First-principles data

the reaction N(CH3)2* + N2H4* → HN(CH3)2* + NH2NH* on Mo(111) by RPBE//rev-vdW-DF2 → activation energy relative to the separately adsorbed reactants 0.18 eV
orthorhombic (oIII, Pca2_1) HfO2 with 1.56% of its oxygen sites left vacant without charge compensation, film orientation: (001), biaxial strain: -2%, cell: Hf32O63, single domain, long axis: 1, polarization direction (fluorite reference): 3 by r2SCAN+rVV10 → frozen-ion piezoelectric constant e33 0.67 C m⁻², e33 (internal-strain contribution) -1.63 C m⁻², clamped-ion elastic stiffness constant c33 465 GPa
reaction CH2C* → CH2* + C* on N-terminated ε-TaN(10-11) by r2SCAN+rVV10//rev-vdW-DF2 (remark: the same calculation in rev-vdW-DF2 missed its lab check) → intrinsic activation energy of the surface step, from the adsorbed reactant 2.09 eV
monoclinic HfO2(001) between TiN(111) electrodes, O atom (bonded to 3 Hf at 1.99 to 2.11 Å; 3.3 Å into the monoclinic HfO2(001) from the electrode's outer plane) in a stack by LAK ΔSCF on r2SCAN geometries (remark: atoms' shifts narrowly missed their lab check; one small model of the interface; the oxide's binding energies are probably too high) → O 1s BE (vs. EF, calibrated to one measured line) 531.29 eV
wurtzite AlN (P63mc), B on N's site, charge -2 by HSE06 (partly with r2SCAN force constants) + T-matrix (remark: not checked against measurements; the defect's scattering is probably a little low; a weak resonance can come from the cell's size; the change in the bonds probably reaches beyond the atoms calculated) → resonance frequency for phonon scattering 4.0 THz
BuPO3H2 adsorbed on amorphous SiO2 with 4.1 OH per nm², coverage 0.69 × 10¹⁴ cm⁻², molecular state by RPBE-D3//r2SCAN+rVV10 (remark: the same calculation in r2SCAN+rVV10 missed its lab check; one small patch, and a learned potential made the glass; the surface is metastable, as it has a lower form) → binding energy to the surface (negative if bound) -1.46 eV
peroxide state of self-trapped holes (charge +2) in amorphous In-Zn oxide with cation ratio In:Zn = 2:1, on atoms within a few Å of an O site at the top of the valence band, originally bonded to Zn at 1.90 Å, Zn at 1.91 Å, Zn at 1.98 Å, Zn at 2.11 Å, Fermi level at the conduction band minimum, against the perfect film by HISS (remark: a learned potential made the glass; not checked against measurements, and a related check on crystals missed; one site in one model) → defect formation energy, q = +2 3.43 eV
gaseous W(O)H, name: hydridooxotungsten by ωB97M-V without VV10//ωB97X-D3(BJ) (remark: not checked against measurements) → orientationally averaged static electronic polarizability 7.73 Å3
amorphous phase of In-Ga-Zn-O with 1:1:2 cation stoichiometry, O atom (neighbours Ga at 1.80 Å (which has 4 O), Zn at 1.87 Å (4 O), In at 2.14 Å (6 O)), quenched structure 4, no defects, broadening of 1 eV, energy axis shifted so the ZnO peak matches experiment by r2SCAN with a full core hole (remark: such values missed their lab check; a learned potential made the glass) → O K-edge absorption onset at a cross section of 0.25 Mb 532.21 eV, centroid energy of the O K-edge absorption spectrum between 528 and 548 eV 538.59 eV, O K-edge XAS peak position (1st of 4 peaks) 534.6 eV, O K-edge absorption peak energy (2nd of 4 peaks) 537.8 eV, energy of the 3rd of 4 absorption maxima at the oxygen K edge 539.5 eV, X-ray absorption peak energy Ep (O K edge, 4th of 4 peaks) 543.5 eV
monoclinic HfO2 (P21/c), interstitial O, net spin 1 μB at charge +1 and 0 μB at charge 0 by HISS (remark: such values missed their lab check) → classical (Franck-Condon) emission energy for radiative electron capture at charge +1 3.30 eV
C_i at the asymmetric 70° GB (10 -6 -4 1)/(8 -6 -2 -9), hcp Ru, MLFF-screened site, rank 89 out of 94 counting from the most stable, areal solute concentration 0.99 atoms/nm² by DFT-PBEsol (remark: not checked against measurements) → impurity segregation energy from the most stable site in the ruthenium bulk (negative if the impurity is bound) 0.59 eV
amorphous hydrogenated silicon carbonitride (a-SiCN:H) containing 39 at.% hydrogen (Si36N22C28H54 model), reaction Si-CH3 + H2 → Si-H + CH4 of one molecule with one Si-CH3 bond, at a typical Si–C linkage of 1.87 Å, target Si bonded to 2 N and 2 C, leaving C to 3 H and 1 Si, with Si–C–X angles of 107°, 111° and 115° by r2SCAN+rVV10 (remark: this method missed its lab check on reaction energies; the glass is a bond-switching model) → ΔEr (free gas + empty glass → reacted glass + free gaseous byproduct, < 0 if favorable) -0.19 eV
process e⁻ + YCl3(CO) → YCl3⁻ + CO (DEA, gas phase) by B2GP-PLYP-D3(BJ)//ωB97X-D3(BJ) (remark: not checked against measurements) → thermochemical threshold at 0 K -0.86 eV
N2 interstitial in melt-quenched amorphous InGaZnO4 (quench rate: 3 K/ps), cavity-adjacent position occupied in the 0 charge state by molecular N2, both N atoms uncoordinated by metal, εF at the CBM, chemical potential taken from N2 gas by HISS (remark: a learned potential made the glass; not checked against measurements; without dispersion; one site in one model; includes a lasting rearrangement of the glass) → defect formation energy, q = 0 0.67 eV
dissociative attachment of a free electron to MoF2 (gas phase, products MoF⁻ and F) by PBE0-D3(BJ)//ωB97X-D3(BJ) (remark: not checked against measurements; a ground state's spin is unsure) → thermochemical threshold at 0 K 4.47 eV
diamond-cubic Ge, Rh substitutional, M_tot = 1 μ_B at q = 0, M_tot = 0 μ_B at q = -1 by DD-r2SCAN → configuration coordinate displacement ΔQ for the 0/-1 transition 3.52 amu^½ Å, max. atomic displacement, 0/-1 0.16 Å
amorphous InZnO_x (In/Zn = 1/3), O atom (neighbours Zn at 1.93 Å (which has 4 O), Zn at 1.94 Å (4 O), Zn at 2.05 Å (4 O), In at 2.26 Å (5 O)), quenched structure 1, no defects, broadening of 1 eV, energy axis shifted so the ZnO peak matches experiment by r2SCAN with half a core hole (remark: not checked against measurements; a learned potential made the glass) → oxygen K-edge photoabsorption cross section at peak 1 of 3 1.15 Mb, absolute height of the 2nd of 3 peaks in the oxygen K-edge absorption spectrum 1.26 Mb, O K-edge XANES peak cross-section (peak 3 of 3) 0.67 Mb
clean (100) surface of TiN, RuO4 adsorbed on a full inhibitor layer of 1,3-dimethylimidazol-2-ylidene (bound by IMe → C5H7N2* + ½ H2; 3.4 per nm²), less one molecule per cell,, 1.78 nm² supercell by r2SCAN+rVV10 (remark: its electronic state is in doubt) → shortest O–Ti distance between the molecule and the surface (O in the molecule, Ti in the surface) 1.78 Å, h(Ru) of the precursor above the uppermost heavy atom of the unperturbed layer -1.8 Å, net Bader charge of the adsorbed molecule -2.17 e
intermetallic ZrTi2Ni9 (No. 166), relaxed using the r2SCAN functional by LAK + Boltzmann transport with a constant relaxation time (remark: the same calculation in r2SCAN missed its lab check on Hall coefficients for a constant mean free path; the mean Hall coefficient's sign depends on the scattering that is assumed; so anisotropic that a polycrystal's value can lie far from the mean) → 295 K ordinary Hall coeff. (low field, B along a, − for electrons, + for holes) 4.61 ×10⁻¹⁰ m³/C, low-field ordinary Hall coefficient RH at 295 K for B ∥ c 64.3 ×10⁻¹⁰ m³/C, ordinary Hall coefficient R0 in the weak-field limit at 295 K, averaged over directions (negative for electron-like carriers) 24.5 ×10⁻¹⁰ m³/C
β-Si3N4(0001) slab terminated by 6.0 NH2 and 6.0 NH per square nanometer of surface, surface N atom (bonded to 2 H and Si, and to Hf of the adsorbate; donating an H bond to N; 0.1 Å above the adsorbate-free surface's top heavy atom; one of 2 alike) beside the adsorbed product of the step N-H* + N-HfCl3* → (N)2HfCl2* + HCl (earlier: HfCl4 binds at N-H and loses Cl as HCl), adsorbed at a surface density of 0.67 × 10¹⁴ per cm² by r2SCAN on r2SCAN+rVV10 geometries (remark: the product may have lower forms) → ground-state Bader charge of N -1.63 e, Bader atomic charge q(N) in the core-hole final state, hole charge counted -1.46 e, range of initial-state N 1s core-level shifts among like atoms (max − min) 0.11 eV
MoN (molybdenum nitride) (No. 62), Cu diffusing by the vacancy mechanism, on the Mo site, paired with a V_Mo, axes b < c < a by optB86b-vdW on r2SCAN geometries (remark: not checked against measurements; the perfect host can distort, which makes this less sure; a structure wasn't relaxed in its final electronic state; activation energies built on it missed their lab check) → activation energy for migration in the [010] direction 2.71 eV, upper bound on the migration barrier within the (100) plane 2.97 eV, upper-bound activation energy for migration in three dimensions 3.23 eV, peak energy of the highest impurity–vacancy exchange step, measured from the most strongly bound impurity–vacancy pair 2.71 eV
CH3CH(CH3)O group transfer from adsorbed Al(CH3CH(CH3)O)(C2H5) to the Al-terminated Al3Ti(110) surface leaving adsorbed Al(C2H5) by optB88-vdW//rev-vdW-DF2 (remark: this method puts whole depositions too far uphill) → ΔE of reaction with adsorbates at infinite separation 0.43 eV
[GeF2(OH)3]⁻ + HF = [GeF3(OH)2]⁻ + H2O (aqueous) by ωB97M-V/C-PCM//B3LYP-D4 with no outer waters (remark: not checked against measurements, and ωB97M-V/SMD's mean absolute error on binding constants is 8.1 log units) → decimal logarithm of the equilibrium constant K at 25 °C 5.6
Au (No. 225), freestanding 1.31-nm-diameter nanowire oriented along the [111] direction, 55 atoms per unit cell by RPBE on rescaled r2SCAN geometries → Fermi-level DOS per atom 0.518 states/(eV atom)
intermetallic ZrNiGa (No. 189), relaxed using the r2SCAN functional by PBEsol + Boltzmann transport with a constant mean free path (remark: not checked against measurements) → transverse orbital magnetoresistance Δρ/ρ at Bλ = 100 T nm (averaged over three axes) 0.52 %, transverse orbital magnetoresistance Δρ/ρ at Bλ = 1000 T nm (averaged over three axes) 27 %, orbital Δρ∥/ρ0 averaged over three axes at Bℓ = 100 T·nm 0.30 %, orbital Δρ∥/ρ0 averaged over three axes at Bℓ = 1000 T·nm 17 %
sapphire (Al2O3), interstitial Ag atom, lowest-energy structure on the migration pathway by DFT-r2SCAN (remark: a rival form or path lies close; not checked against measurements) → defect relaxation volume in charge state +2 at EF = E_VBM 22.1 Å3, relaxation volume in charge state +2 with the Fermi level at the conduction band minimum 38.0 Å3
monoclinic ZrO2 (P21/c), In on Zr's site, net spin 1 μB at charge 0 and 0 μB at charge -1 by HISS + one-dimensional multiphonon theory with HSE06 coupling (remark: the same atoms are lower as another defect; the host also self-traps holes; from an extrapolated curve; near or past the s-wave limit, so it only shows fast capture; such values missed their lab check badly, and real capture can be far faster) → hole-capture cross section of the -1 charge state at 300 K, direct multiphonon process 7.4e-13 cm²
adsorbate-free Co(0001), O atom (in OH; bonded to H, and to 3 Co of the surface) of reacted MeSO3H (split into CH3O2S (on Co) and OH (on Co)), adsorbed at a surface density of 1.19 × 10¹⁴ per cm² by r2SCAN+rVV10 (remark: other products may be lower) → O-H bond distance 0.96 Å, length of the shortest bond from oxygen to surface cobalt 1.99 Å, largest O(adsorbate)–Co(surface) bond distance 2.01 Å, height h above the top non-H atom of the adsorbate-free slab 1.4 Å
1.0×10²¹ cm⁻³ Ga-doped SiC (polytype 4H, P63mc, Si-site dopant fraction 2.08%), uncharged dopants in a regular array, each on a hexagonal site next to 4 carbon atoms, r2SCAN lattice as before doping, 3m symmetry at the dopant, SOC ignored by HSE06 on r2SCAN geometries (remark: not checked against measurements; another form is close in energy, and other methods may prefer it) → hole Fermi energy (Ev − EF) with the acceptors replaced by host atoms and their holes compensated by jellium 0.183 eV
the aqueous cleavage of the Si-O bond of Si(OH)3-OSn(OH)3 (a cluster model of a silicate of Sn) by water (helped by H3PO4), 3 further explicit waters, etchant at 1 mol/L, associative path by PBE0-D3(BJ)/SMD//B3LYP-D4 (remark: this method missed its lab check; includes the metal's uptake of water; the metal may hold too few waters; forms with a further bridge, which can be much lower, were left out) → Gibbs free energy change at 25 °C on going from the separated reactants to transition state 4 (breaking of the Si-O bond) 17.4 kJ/mol, ΔG(separated reactants → product complex) at 25 °C -50.7 kJ/mol
intermetallic YZn3 (No. 62), r²SCAN meta-GGA geometry, axes labelled c, a, b from longest to shortest by LAK → vF (Fermi-surface average) 5.23 ×10⁵ m/s
ligand-exchange pathway from MoO2Br2 + Si2H6 to MoH(O)2Br + SiH3SiH2Br in the gas phase by PBE0-D3(BJ)//ωB97X-D3(BJ) (remark: not checked against measurements) → activation enthalpy at 298 K relative to the separated reactants on the singlet surface 98.6 kJ/mol